According to r2SCAN+rVV10 with independent particles and HSE06's gap, where absorption reaches 1 per μm, In2ZrBr3Cl3 in R3 (remark: by direct transitions alone, 0.18 eV above the indirect gap) has a photon energy at which the absorption coefficient reaches 1 μm⁻¹ of 3.32 eV. According to r2SCAN+rVV10 with independent particles and G0W0's gap, where absorption reaches 1 per μm, rhombohedral CsGeBr$_{3}$ (gap: G0W0, wavelength: 1550, thickness: 500) has a photon energy at which the absorption coefficient reaches 1 μm⁻¹ of 2.28 eV. At the r2SCAN+D4 with independent particles and r2SCAN+D4's gap, where absorption reaches 1 per μm level, trigonal Ge$_{2}$Sb$_{2}$Te$_{5}$ shows a photon energy at which the absorption coefficient reaches 1 μm⁻¹ of 0.46 eV. According to r2SCAN with independent particles and G0W0's gap, where absorption reaches 1 per μm, orthorhombic SnSe in Pnma, No. 62 (remark: by direct transitions alone, 0.19 eV above the indirect gap) has a photon energy at which the absorption coefficient reaches 1 μm⁻¹ of 1.10 eV. According to r2SCAN with independent particles and HSE06's gap, where absorption reaches 1 per μm, RbAuS (rubidium gold sulfide) in Cmcm, No. 63 (gap: HSE06, wavelength: 589, thickness: 500) (remark: by direct transitions alone, 0.56 eV above the indirect gap) has a photon energy at which the absorption coefficient reaches 1 μm⁻¹ of 3.44 eV. According to r2SCAN with independent particles and rev-vdW-DF2's gap, where absorption reaches 1 per μm, orthorhombic InS (remark: by direct transitions alone, 0.72 eV above the indirect gap) has a photon energy at which the absorption coefficient reaches 1 μm⁻¹ of 1.44 eV. According to an independent-particle absorption spectrum (r2SCAN+D4, shifted to HSE06's gap), beta-ZrNCl (remark: by direct transitions alone, 1.08 eV above the indirect gap) has a photon energy at which the absorption coefficient reaches 1 μm⁻¹ of 3.82 eV. At the r2SCAN with independent particles and HSE06's gap, where absorption reaches 1 per μm level, cubic perovskite MgAgF$_{3}$ (remark: by direct transitions alone, 0.95 eV above the indirect gap) shows a photon energy at which the absorption coefficient reaches 1 μm⁻¹ of 5.19 eV.